Simulation summary

Compound, Symmetry, Method, Theoretical energy band gap [eV], experiment
Rb2Se3V, Cmcm, HSE, 1.36, -
O6Rb3Sr2Ta, C2/m, r2SCAN+rVV10, 3.95, -
F32Ga7In8Mo, P-1, r²SCAN, 2.10, -
CuGa2Rh, Fm-3m, r²SCAN, 0.00, -
Cd2F2O3Si, Cmc2_1, HSE, 3.83, -
Gd3O6Ti, Ia-3, HSE, 2.04, -
La3Bi5O8I8, Cmm2, HSE, 3.19, -
GeO2, P-3m1, HSE, 5.20, GeO2 (amorphous): optical gap 5.63 eV
AlMnNb6O24Sc4, P-1, r²SCAN, 1.20, -
La12OsMo11N36, P1, HSEsol, 1.28, -
AlNb10O40ReSr8Tl4, P4/m, DD-r2SCANH with spin-orbit coupling, 2.47, -
Ca3HfP2Se2, Cmmm, evGW0, 0.87, -
Ca3Hg3Sb4, I-43d, r²SCAN, 0.42, -
CuLaS2, P2_1/c, DD-r2SCANH with spin-orbit coupling, 2.28, -
KLuO2, R-3m, HSE, 5.45, -
O6Sn2Zr, P4_2/mnm, HSE, 4.35, -